Q: What does GGA-PBEsol give for a sheet of WMoSe4 (+2.4% uniaxial strain in its plane, at right angles to a shortest lattice vector)?
A: The ionization potential (IP) is 5.30 eV.

Q: What does LAK give for a sheet of Sn2SSe (on the lattice of Ge2SSe)?
A: The ionization potential (IP) is 4.35 eV.

Task: estimate the r²SCAN result for a 2D sheet of titanium tribromide (uniaxial strain of +1.5% parallel to the shortest primitive vector).
Answer: ionization potential (IP) 5.21 eV

Task: estimate the HSE result for a 2D sheet of MnBi2Se4 (manganese bismuth selenide).
Answer: ionization potential (IP) 5.78 eV

Task: estimate the WC result for a sheet of PtSSe (remark: doubtful).
Answer: ionization potential (IP) 6.27 eV

Q: What does GGA-PBEsol give for a 2D sheet of ZrPtSe4 (zirconium platinum selenide)?
A: The ionization potential (IP) is 5.00 eV.

Task: estimate the r²SCAN result for a 2D sheet of TiPt2S2Se4 (uniaxial strain of +1% parallel to the shortest primitive vector) (remark: doubtful).
Answer: ionization potential (IP) 5.87 eV

Task: estimate the GGA-PBEsol result for a sheet of Tl2Ga2SeSTe2 (remark: doubtful).
Answer: ionization potential (IP) 5.09 eV

Q: What does MS2 give for a sheet of TiS2?
A: The ionization potential (IP) is 6.06 eV.

Task: estimate the PBE+rVV10L result for a sheet of ZrPb3S8.
Answer: ionization potential (IP) 6.62 eV

Q: What does GGA-PBEsol give for a 2D sheet of Sn2ZnO3 (tin zinc oxide) (+2% equibiaxial in-plane strain)?
A: The ionization potential (IP) is 5.13 eV.

Q: What does GGA-PBEsol give for a 2D sheet of Pb2SnGeS4 (remark: doubtful)?
A: The ionization potential (IP) is 3.55 eV.

Q: What does PBEsol+D3 give for a sheet of Sb2OS2 (+4.8% uniaxial strain in its plane, at right angles to a shortest lattice vector)?
A: The ionization potential (IP) is 5.35 eV.

Q: What does SCAN give for a sheet of W2SSe3 (remark: doubtful)?
A: The ionization potential (IP) is 5.29 eV.

Task: estimate the RPBE result for a sheet of Hf4Se3S5 (+2.4% biaxial strain in its plane).
Answer: ionization potential (IP) 5.97 eV

Q: What does GGA-PBE give for a 2D sheet of WSeTe (remark: doubtful)?
A: The ionization potential (IP) is 4.55 eV.

Q: What does HSE06@PBE give for a 2D sheet of germanium selenide (+6% equibiaxial in-plane strain)?
A: The ionization potential (IP) is 5.62 eV.

Q: What does PBE0@PBE give for a 2D sheet of Mo3S4Te2 (remark: doubtful)?
A: The ionization potential (IP) is 5.44 eV.

Task: estimate the TPSS result for a 2D sheet of InSbSeTe2.
Answer: ionization potential (IP) 5.07 eV

Task: estimate the GGA-PBE result for a 2D sheet of germanium monosulfide.
Answer: ionization potential (IP) 5.05 eV

Q: What does GGA-PBEsol give for a 2D sheet of PbSn3O4 (lead tin oxide) (remark: doubtful)?
A: The ionization potential (IP) is 4.77 eV.

Q: What does GGA-PBEsol give for a 2D sheet of aluminum chloride (+1% equibiaxial in-plane strain)?
A: The ionization potential (IP) is 7.93 eV.

Q: What does HSE06@PBE give for a 2D sheet of MoSSe (uniaxial strain of -0.75% in the sheet plane, transverse to the shortest primitive vector) (remark: doubtful)?
A: The ionization potential (IP) is 6.17 eV.

Q: What does HSE give for a 2D sheet of ZnGeI4?
A: The ionization potential (IP) is 6.01 eV.